Simulation summary

NiSrBaF$_6$ (P-31c, #163) / r2SCAN+U shifted to the HSE06 gap / threshold energy for direct absorption of 1 per micrometer 7.99 eV / computed excess of the optical onset over the energy gap 1.49 eV / threshold energy for direct absorption of 10 per micrometer 8.23 eV / α$_{dir}$(589 nm) 0.00 per μm / limiting efficiency of a 0.5-micrometre-thick solar cell based on the direct absorption spectrum 0.0 %
InFeNa$_2$O$_4$ (P2/m, #10) / r2SCAN+U shifted to the HSE06 gap / threshold energy for direct absorption of 1 per micrometer 3.72 eV / computed excess of the optical onset over the energy gap 0.50 eV / threshold energy for direct absorption of 10 per micrometer 4.25 eV / α$_{dir}$(589 nm) 0.00 per μm / limiting efficiency of a 0.5-micrometre-thick solar cell based on the direct absorption spectrum 0.5 %
CrSrF$_4$ (I4/mcm, #140) / r2SCAN+U shifted to the HSE06 gap / threshold energy for direct absorption of 1 per micrometer 5.52 eV / computed excess of the optical onset over the energy gap 1.18 eV / threshold energy for direct absorption of 10 per micrometer 9.19 eV / α$_{dir}$(589 nm) 0.00 per μm / limiting efficiency of a 0.5-micrometre-thick solar cell based on the direct absorption spectrum 0.0 %
C13H15F5OZn (P-1) / r2SCAN+rVV10 shifted to the HSE06 gap / threshold energy for direct absorption of 1 per micrometer 5.50 eV / computed excess of the optical onset over the energy gap 0.05 eV / threshold energy for direct absorption of 10 per micrometer 5.52 eV / α$_{dir}$(589 nm) 0.00 per μm / limiting efficiency of a 0.5-micrometre-thick solar cell based on the direct absorption spectrum 0.0 %
C12H16Cl4N2O6Pd (P-1) / r2SCAN+rVV10 shifted to the HSE06 gap / threshold energy for direct absorption of 1 per micrometer 3.13 eV / computed excess of the optical onset over the energy gap 0.05 eV / threshold energy for direct absorption of 10 per micrometer 3.31 eV / α$_{dir}$(589 nm) 0.00 per μm / limiting efficiency of a 0.5-micrometre-thick solar cell based on the direct absorption spectrum 2.9 %
SnNiTeO$_6$ (P-31c, #163) / r2SCAN+U shifted to the HSE06 gap / threshold energy for direct absorption of 1 per micrometer 3.95 eV / computed excess of the optical onset over the energy gap 0.47 eV / threshold energy for direct absorption of 10 per micrometer 5.29 eV / α$_{dir}$(589 nm) 0.00 per μm / limiting efficiency of a 0.5-micrometre-thick solar cell based on the direct absorption spectrum 0.1 %
monoclinic gallium(III) sulfide (Cc, #9) / r2SCAN shifted to the HSE06 gap / threshold energy for direct absorption of 1 per micrometer 3.21 eV / computed excess of the optical onset over the energy gap 0.13 eV / threshold energy for direct absorption of 10 per micrometer 3.88 eV / α$_{dir}$(589 nm) 0.00 per μm / limiting efficiency of a 0.5-micrometre-thick solar cell based on the direct absorption spectrum 2.8 %
Ca$_2$RbCs$_2$F$_7$ (I4/mmm, #139) / r2SCAN shifted to the HSE06 gap / threshold energy for direct absorption of 1 per micrometer 8.49 eV / computed excess of the optical onset over the energy gap 0.20 eV / threshold energy for direct absorption of 10 per micrometer 9.46 eV / α$_{dir}$(589 nm) 0.00 per μm / limiting efficiency of a 0.5-micrometre-thick solar cell based on the direct absorption spectrum 0.0 %
Ag$_3$RhP$_2$O$_8$ (C2/m, #12) / r2SCAN shifted to the HSE06 gap / threshold energy for direct absorption of 1 per micrometer 3.45 eV / computed excess of the optical onset over the energy gap 0.49 eV / threshold energy for direct absorption of 10 per micrometer 4.01 eV / α$_{dir}$(589 nm) 0.00 per μm / limiting efficiency of a 0.5-micrometre-thick solar cell based on the direct absorption spectrum 1.1 %
C$_8$H$_7$Br$_2$NO (P2$_1$/c, #14) / r2SCAN+rVV10 shifted to the HSE06 gap / threshold energy for direct absorption of 1 per micrometer 2.99 eV / computed excess of the optical onset over the energy gap 0.06 eV / threshold energy for direct absorption of 10 per micrometer 3.22 eV / α$_{dir}$(589 nm) 0.00 per μm / limiting efficiency of a 0.5-micrometre-thick solar cell based on the direct absorption spectrum 4.3 %
Ca2NiNb2O8 (C2/c) / r2SCAN+U shifted to the HSE06 gap / threshold energy for direct absorption of 1 per micrometer 4.81 eV / computed excess of the optical onset over the energy gap 0.36 eV / threshold energy for direct absorption of 10 per micrometer 5.02 eV / α$_{dir}$(589 nm) 0.00 per μm / limiting efficiency of a 0.5-micrometre-thick solar cell based on the direct absorption spectrum 0.0 %
Rb$_2$BaSe$_2$O$_6$ (R-3m, #166) / r2SCAN+rVV10 shifted to the HSE06 gap / threshold energy for direct absorption of 1 per micrometer 5.35 eV / computed excess of the optical onset over the energy gap 0.13 eV / threshold energy for direct absorption of 10 per micrometer 5.85 eV / α$_{dir}$(589 nm) 0.00 per μm / limiting efficiency of a 0.5-micrometre-thick solar cell based on the direct absorption spectrum 0.0 %
AlPt$_3$RbO$_8$ (Cm, #8) / r2SCAN shifted to the HSE06 gap / threshold energy for direct absorption of 1 per micrometer 3.00 eV / computed excess of the optical onset over the energy gap 0.13 eV / threshold energy for direct absorption of 10 per micrometer 3.44 eV / α$_{dir}$(589 nm) 0.00 per μm / limiting efficiency of a 0.5-micrometre-thick solar cell based on the direct absorption spectrum 4.3 %
URb$_3$F$_7$ (Cm, #8) / r2SCAN+U shifted to the HSE06 gap / threshold energy for direct absorption of 1 per micrometer 6.62 eV / computed excess of the optical onset over the energy gap 3.02 eV / threshold energy for direct absorption of 10 per micrometer 7.64 eV / α$_{dir}$(589 nm) 0.00 per μm / limiting efficiency of a 0.5-micrometre-thick solar cell based on the direct absorption spectrum 0.0 %
C$_2$H$_4$N$_2$O$_4$ (P-1, #2) / r2SCAN+rVV10 shifted to the HSE06 gap / threshold energy for direct absorption of 1 per micrometer 5.71 eV / computed excess of the optical onset over the energy gap 0.07 eV / threshold energy for direct absorption of 10 per micrometer 6.08 eV / α$_{dir}$(589 nm) 0.00 per μm / limiting efficiency of a 0.5-micrometre-thick solar cell based on the direct absorption spectrum 0.0 %
dolomite calcium magnesium carbonate (R-3, #148) / r2SCAN shifted to the HSE06 gap / threshold energy for direct absorption of 1 per micrometer 7.69 eV / computed excess of the optical onset over the energy gap 0.48 eV / threshold energy for direct absorption of 10 per micrometer 7.83 eV / α$_{dir}$(589 nm) 0.00 per μm / limiting efficiency of a 0.5-micrometre-thick solar cell based on the direct absorption spectrum 0.0 %
KLiTl2Cl8 (I-4) / r2SCAN+rVV10 shifted to the HSE06 gap / threshold energy for direct absorption of 1 per micrometer 3.37 eV / computed excess of the optical onset over the energy gap 0.02 eV / threshold energy for direct absorption of 10 per micrometer 3.80 eV / α$_{dir}$(589 nm) 0.00 per μm / limiting efficiency of a 0.5-micrometre-thick solar cell based on the direct absorption spectrum 1.9 %
potassium dibromotetranitroplatinate(IV) (P2$_1$/c, #14) / r2SCAN shifted to the HSE06 gap / threshold energy for direct absorption of 1 per micrometer 3.26 eV / computed excess of the optical onset over the energy gap 0.16 eV / threshold energy for direct absorption of 10 per micrometer 3.37 eV / α$_{dir}$(589 nm) 0.00 per μm / limiting efficiency of a 0.5-micrometre-thick solar cell based on the direct absorption spectrum 2.3 %
alpha-Rb$_2$Al$_2$O$_7$B$_2$ / r2SCAN shifted to the HSE06 gap / threshold energy for direct absorption of 1 per micrometer 7.07 eV / computed excess of the optical onset over the energy gap 1.02 eV / threshold energy for direct absorption of 10 per micrometer 8.14 eV / α$_{dir}$(589 nm) 0.00 per μm / limiting efficiency of a 0.5-micrometre-thick solar cell based on the direct absorption spectrum 0.0 %
CrCsF$_4$ (P-62m, #189) / r2SCAN+U shifted to the HSE06 gap / threshold energy for direct absorption of 1 per micrometer 6.27 eV / computed excess of the optical onset over the energy gap 1.19 eV / threshold energy for direct absorption of 10 per micrometer 6.89 eV / α$_{dir}$(589 nm) 0.00 per μm / limiting efficiency of a 0.5-micrometre-thick solar cell based on the direct absorption spectrum 0.0 %
VSiO$_3$ (C2/c, #15) / r2SCAN+U shifted to the HSE06 gap / threshold energy for direct absorption of 1 per micrometer 4.14 eV / computed excess of the optical onset over the energy gap 0.71 eV / threshold energy for direct absorption of 10 per micrometer 5.25 eV / α$_{dir}$(589 nm) 0.00 per μm / limiting efficiency of a 0.5-micrometre-thick solar cell based on the direct absorption spectrum 0.1 %
NiLi$_2$Cl$_4$ (Cmmm, #65) / r2SCAN+U shifted to the HSE06 gap / threshold energy for direct absorption of 1 per micrometer 4.60 eV / computed excess of the optical onset over the energy gap 0.17 eV / threshold energy for direct absorption of 10 per micrometer 5.09 eV / α$_{dir}$(589 nm) 0.00 per μm / limiting efficiency of a 0.5-micrometre-thick solar cell based on the direct absorption spectrum 0.0 %
NpKCl$_5$ (C2/c, #15) / r2SCAN+rVV10 shifted to the HSE06 gap / threshold energy for direct absorption of 1 per micrometer 3.77 eV / computed excess of the optical onset over the energy gap 0.44 eV / threshold energy for direct absorption of 10 per micrometer 4.57 eV / α$_{dir}$(589 nm) 0.00 per μm / limiting efficiency of a 0.5-micrometre-thick solar cell based on the direct absorption spectrum 0.5 %
BiY$_3$S$_6$ (R-3, #148) / r2SCAN+rVV10 shifted to the HSE06 gap / threshold energy for direct absorption of 1 per micrometer 3.09 eV / computed excess of the optical onset over the energy gap 0.22 eV / threshold energy for direct absorption of 10 per micrometer 3.22 eV / α$_{dir}$(589 nm) 0.00 per μm / limiting efficiency of a 0.5-micrometre-thick solar cell based on the direct absorption spectrum 3.5 %